Calculated properties

r2SCAN+U+rVV10 run on monoclinic Fe₂I₈Mg (C2/m) finished: electron band mass = 4.70 m_e
r2SCAN+rVV10 run on BaCa2Sb2 (P-3m1) finished: electron band mass = 0.56 m_e
r2SCAN+rVV10 run on Cs2NiMoSe4 (Fddd) finished: electron band mass = 2.70 m_e
r2SCAN+rVV10 run on rhombohedral Cl₄HK₅ (R3̄m) finished: electron band mass = 0.48 m_e